First-principles data

Task: estimate the rev-vdW-DF2//r2SCAN+rVV10 result for the reaction Ru(PhEt)(Et-chd) → Ru(PhEt)* + Et-chd* (Ru(PhEt)(Et-chd) = (1-ethyl-1,4-cyclohexadiene)(ethylbenzene)ruthenium) at a full inhibitor layer of trimethoxy(propyl)silane (bound by Si(nPr)(OMe)3 → SiC6H15O3* + ½ H2; 1.9 per nm²), less one molecule per cell, on bare (0001) face of ruthenium (1.57 nm² periodic slab model) (remark: not checked against measurements).
Answer: energy change of reaction from isolated reactants to adsorbed products -2.31 eV

Q: What does r2SCAN+rVV10//rev-vdW-DF2 give for SiH2CH3(ads) → CH3(ads) + SiH2(ads) on Mo(110) (remark: not checked against measurements)?
A: The energy of reaction with all species adsorbed separately is -0.08 eV.